Computed values

We ran PBE0 on Fe6Al3InSi6 [P1] (remark: doubtful: it includes the strain energy of another functional's geometry) and found that its formation energy referenced to the P-1 phases of Fe3Al2Si3 and Fe3In2Si3 is -4.714 meV/atom. When Fe6AlIn3Si6 [P1] is calculated with MS2 (remark: doubtful: it includes the strain energy of another functional's geometry), the formation energy referenced to the P-1 phases of Fe3Al2Si3 and Fe3In2Si3 is -0.414 meV/atom.